Computed values

r²SCAN run on beta-Si3N4 in No. 176, interstitial H atom (H_i), charge +1 finished: dNN(H–N) = 1.08 angstrom, spring constant for stretching between hydrogen and the closest nitrogen atom = 19.4 eV/Å², separation of hydrogen from its 2nd nearest neighbouring nitrogen atom = 1.63 angstrom, radial H–N force constant kr (2nd closest neighbouring N atom) = -2.4 eV/Å², H–Si distance to the 3 nearest Si neighbors = 2.20 angstrom, H–Si bond-stretching force constant (3 nearest Si neighbours) = 3.3 eV/Å²
HSE06 run on BN in No. 216, interstitial H atom (H_i), charge +1 (remark: from a small supercell, whose images affect the defect strongly) finished: dNN(H–N) = 1.01 angstrom, dNN(H–B) = 1.40 angstrom, separation of hydrogen from its 2nd nearest neighbouring nitrogen atom = 1.69 angstrom, 2nd to 3rd shortest H–B interatomic distance = 1.84 angstrom